- Fr2Ga2As2O (space group C2/m): r²SCAN+rVV10 hole effective mass along b 1.6 mₑ, hole mass 3° off the bc-plane normal 1.9 mₑ, hole effective mass m_h* at 3° from [001] 3.0 mₑ
- Cl4 Gd1 Na1 (space group P-1, no. 2): r²SCAN+rVV10 hole effective mass m_h* at 46° from [001] 2.6 mₑ, hole mass 44° off the bc-plane normal 7.0 mₑ, effective hole mass along a direction 20 degrees from the crystallographic b axis 24 mₑ
- Ce1 O12 Tl2 U3 (space group R-3m, no. 166): DFT (r2SCAN) ab-plane hole mass 2.7 mₑ, hole effective mass along the c axis 6.3 mₑ
- ZnInGaSe4 (space group I-4): r²SCAN+rVV10 ab-plane hole mass 0.61 mₑ, hole effective mass along the c axis 0.82 mₑ
- Ni2 O6 Sn1 Zr1 (space group R3, no. 146): r²SCAN+U ab-plane hole mass 5.9 mₑ, hole effective mass along the c axis 3.4 mₑ
- Br6 Cs1 K2 Na3 (space group C2/m, no. 12): r²SCAN+rVV10 hole effective mass m_h* at 2° from [001] 1.1 mₑ, hole effective mass along b 4.0 mₑ, hole mass 2° off the bc-plane normal 10 mₑ
- ordered Rb0.5Na0.5InBr3 (space group R3, no. 146): r²SCAN+rVV10 ab-plane hole mass 1.6 mₑ, hole effective mass along the c axis 1.9 mₑ
- ordered Na1.5Li0.5BeH4 (space group P-3m1, no. 164): DFT (r2SCAN) ab-plane hole mass 2.2 mₑ, hole effective mass along the c axis 2.0 mₑ
- F2 O6 P2 Pa1 (space group P-3m1, no. 164): r²SCAN+rVV10 hole effective mass along the c axis 24 mₑ
- C7H6N2S2 (space group P21/c, no. 14): r²SCAN+rVV10 hole effective mass along b 1.4 mₑ, hole effective mass m_h* at 6° from [001] 1.9 mₑ, hole mass 6° off the bc-plane normal 16 mₑ
- C10H17NO5S (space group C2, no. 5): r²SCAN+rVV10 hole effective mass along b 1.8 mₑ, hole effective mass along the c axis 2.9 mₑ
- LiTl3Mn2Cl8 (space group P-3m1): r²SCAN+U+rVV10 ab-plane hole mass 2.4 mₑ, hole effective mass along the c axis 7.7 mₑ
- Mg4 S6 Sn1 (space group Cc, no. 9): DFT (r2SCAN) hole effective mass along b 0.86 mₑ, hole effective mass m_h* at 3° from [001] 1.5 mₑ, hole mass 3° off the bc-plane normal 2.9 mₑ
- Ca2 Cs3 F9 Hg1 (space group P-3m1, no. 164): DFT (r2SCAN) ab-plane hole mass 14 mₑ, hole effective mass along the c axis 18 mₑ
- Cl6 K1 Rb1 V1 (space group C2, no. 5): r²SCAN+U+rVV10 hole effective mass at 10° from the normal to the ab plane 3.1 mₑ, effective hole mass along a direction 10° from the a axis 7.5 mₑ, hole effective mass along b 9.8 mₑ
- Ba3 In2 Se6 (space group C2/c, no. 15): r²SCAN+rVV10 hole effective mass m_h* at 10° from [001] 0.95 mₑ, hole mass 10° off the bc-plane normal 3.4 mₑ, hole effective mass along b 3.9 mₑ
- I2 O8 Rb1 V1 (space group P-1, no. 2): DFT (r2SCAN) hole mass along an axis tilted 8° from [1−10] 7.4 mₑ, hole mass along an axis tilted 17° from [110] 20 mₑ
- Ce1 Li2 S4 Sb1 (space group Imma, no. 74): DFT (r2SCAN) hole effective mass along b 16 mₑ
- Ge4 O9 Sr1 (space group P321, no. 150): DFT (r2SCAN) hole effective mass along the c axis 2.6 mₑ
- Cl3 Cs1 Rb1 Tl1 (space group P21/m, no. 11): r²SCAN+rVV10 hole effective mass along b 6.3 mₑ, effective hole mass along a direction 21° from the a axis 12 mₑ, hole mass along an axis tilted 3° from [101] 26 mₑ
- C4H14O8P2Zn (space group C2/c, no. 15): r²SCAN+rVV10 effective hole mass along a direction 19° from the a axis 0.63 mₑ, hole effective mass at 19° from the normal to the ab plane 30 mₑ, hole effective mass along b 48 mₑ
- C11H18N8O3 (space group Pmn21, no. 31): r²SCAN+rVV10 m_h* (∥ a) 12 mₑ, hole effective mass along the c axis 14 mₑ
- Cs4U2V2O13 (space group Pmmn): DFT (r2SCAN) hole effective mass along b 3.3 mₑ, hole effective mass along the c axis 4.8 mₑ, m_h* (∥ a) 5.8 mₑ
- BaZn2P2 (space group Pnma): DFT (r2SCAN) m_h* (∥ a) 0.27 mₑ, hole effective mass along the c axis 0.76 mₑ, hole effective mass along b 0.95 mₑ